{"compound": "Ti2Cu3Al3", "space_group": "Pmmm", "system": "neutral Al vacancy (site 2 of 3), 32-atom cell, from the pure elements", "method": "SevenNet-l3i5 (machine-learned potential)", "E_f [eV]": 2.48}
{"compound": "Al8CaFe4", "space_group": "I4/mmm", "system": "neutral vacancy on the iron sublattice, 26-atom simulation cell", "method": "PBEsol+DMFT", "highest long-lived on-site d-electron moment in the paramagnetic (PM) phase [μ_B]": 1.298, "largest equal-time local magnetic moment of any d shell [μ_B]": 2.035}
{"compound": "strontium gallate (SrGa2O4)", "space_group": "I-42d", "system": "neutral vacancy on the strontium sublattice, 28-atom simulation cell", "expt.": "undoped SrGa2O4 (phase not stated): optical gap 4.7 eV (optical absorption)", "method": "DFT (r2SCAN)", "calculated widest band gap in the vicinity of the Fermi level [eV]": 3.257, "calculated gap between the highest occupied and lowest unoccupied levels [eV]": 0.000}
{"compound": "ordered Sn0.1875Ge0.4375Si0.375", "space_group": "Cm", "method": "optB88-vdW", "electronic density of states near the Fermi level (within about 0.4 eV) [states/eV per atom]": 0.056}